DFT results

Within rVV10, ScInSeTe$_{2}$ in R$\bar{3}$m is found to have a ΔH$_{f}$ of -0.76 eV atom⁻¹. Within DFT (PBEsol), La$_{2}$SrS$_{2}$H$_{4}$ in I4/mmm is found to have a ΔH$_{f}$ of -1.28 eV atom⁻¹.